Calculated properties

| Compound | Symmetry | Theory | Bulk modulus B [GPa] |
|---|---|---|---|
| ZnSiN2 | R3m | PBEsol | 186 |